Simulation summary

We ran rev-vdW-DF2 on the reaction RhCp(CO)* → Rh(Cp)* + CO* on Rh(211) (remark: this method missed its lab check) and found that its reaction barrier measured from the adsorbed reactant is 0.36 eV.